Calculated properties

1. rhombohedral K2TaTe3O12 (R-3m, #166): r²SCAN magnetic moment 0.0 μB/atom
2. hexagonal Ce3Co11B4 (P6/mmm, #191): r²SCAN + SOC MCA constant -0.58 MJ/m³, magnetocrystalline anisotropy energy -0.070 meV per magnetic atom, spin magnetization 0.39 T [expt.: saturation moment per atom 0.271 μB (20 K, neutron diffraction)]
3. tetragonal Tl2ZrBr5F (I4mm, #107): r²SCAN+rVV10 ΔE_hull 63 meV atom⁻¹, cohesive energy Ec 3.74 eV atom⁻¹, density 5.63 g/cm³, formation energy with SOC -1.588 eV atom⁻¹
4. hexagonal Sr2CaZn6 (P6/mmm, #191): r²SCAN CIELAB lightness 86, redness (a*) 3, color parameter b* 2, chroma (C*ab) 3
5. tetragonal CaSbTe2 (P4/mmm, #123): r²SCAN+rVV10 average volume per atom 32 Å3/atom
6. Fr2KTaTe4 (I-42m): r²SCAN+rVV10 calculated min. direct gap 1.67 eV, calculated SOC-corrected band gap 1.53 eV, calculated spin-orbit-corrected direct band-gap energy 1.53 eV
7. rhombohedral YHf2Co9 (R-3m, #166): r²SCAN ⟨V_Bader⟩(Y) 13.8 Å3, ⟨V_Bader⟩(Hf) 13.8 Å3, ⟨V_Bader⟩(Co) 13.5 Å3
8. monoclinic Tl3YU2Se6 (C2/m, #12): r²SCAN+rVV10 shifted to the HSE06 gap calculated absorption threshold measured from the band-gap energy 0.02 eV, direct absorption onset at α = 10 μm⁻¹ 1.56 eV, α_direct at λ = 589 nm 20 per μm, ideal solar cell efficiency for a 0.5 μm thick absorber with direct absorption only 31.8 %
9. monoclinic La3Mg7Zn4 (C2/m, #12): r²SCAN elastic constant C44 25.5 GPa, elastic constant C55 18.8 GPa, elastic constant C66 21.5 GPa, elastic constant C15 2.7 GPa, elastic constant C25 -8.3 GPa, elastic constant C35 8.8 GPa
10. monoclinic Na2H2Se (C2/c, #15): r²SCAN H quadrupolar coupling magnitude 0.209 MHz, highest H NQR frequency 0.157 MHz, principal EFG component Vzz at the Se site -0.78 ×10²¹ V/m², η of the EFG at Se 0.13
11. triclinic CoFe2V3(PO4)6 (P1, #1): r²SCAN+U elastic constant C11 192 GPa, elastic constant C12 119 GPa, elastic constant C13 110 GPa, elastic constant C22 196 GPa, elastic constant C23 101 GPa, elastic constant C33 212 GPa
12. tetragonal Y2Cu3Zn5 (P-4m2, #115): r²SCAN CIELAB lightness 87, redness (a*) -1, color parameter b* 23, chroma (C*ab) 23
13. La8PtCu2 (C2/m): r²SCAN ρλ along the worst axis 36.2 ×10⁻¹⁶ Ω m²
14. triclinic In2Ga5Al (P-1, #2): r²SCAN density of states at the Fermi energy 0.34 per eV per atom
15. SrRhSn2 (Cmcm): r²SCAN elastic constant C44 31.1 GPa, elastic constant C55 19.8 GPa, elastic constant C66 18.4 GPa
16. rhombohedral CaPt5Sb (R-3, #148): r²SCAN Drude plasma energy ħΩ_p 2.36 eV, rms band velocity at the Fermi level 2.23 ×10⁵ m/s, bulk resistivity × electron mean free path 23.1 ×10⁻¹⁶ Ω m², smallest principal plasma frequency 2.35 eV, max. plasma freq. 2.38 eV, best-axis ρλ 22.2 ×10⁻¹⁶ Ω m²